Within PBE-D3(BJ), SiO2-LAU at T = 365 K and p = 4 bar is found to have an E_rel (referenced to the quartz form) of 11.5 kJ/mol per T.